Simulation summary

1. PbCaH4 (lead calcium hydride) (space group Pmn21, #31): PBEsol (remark: without LO-TO splitting) maximum zone-center phonon frequency (no LO-TO splitting) 1004 cm⁻¹